DFT results

crystal	system	functional	remark	log10 of the forward rate constant in s⁻¹ (200 °C)	log10 of the forward rate constant in s⁻¹ (300 °C)	log10 of the forward rate constant in s⁻¹ (400 °C)	log10 of the backward rate constant in s⁻¹ (300 °C, per site at unit coverages)
CHNH₂(a) → CHNH(a) + H(a) on the Si-terminated (110) face of Mo₅Si₃	-	harmonic transition-state theory on RPBE//rev-vdW-DF2	-	1.0	3.2	4.7	-0.2
the reaction CH3CH2OH* → CH3CH2O* + H* on Ru(0001) precovered with 4.9 C2H5 per nm²	1.02 nm² cell	harmonic transition-state theory on r2SCAN+rVV10//rev-vdW-DF2	the same calculation in rev-vdW-DF2 missed its lab check on clean surfaces' barriers; the layer has a lower arrangement that the search missed; the layer rearranges into a lower form than its reference; the search may have missed a lower arrangement of the layer	9.5	10.0	10.5	4.9